Simulation summary

When a neutral vacancy on the O sublattice in yttrium oxide [R-3c] (30-atom cell, Y-rich) is calculated with DFT-PBE (remark: doubtful: it includes the strain energy of another functional's geometry), the E_f is 0.72 eV.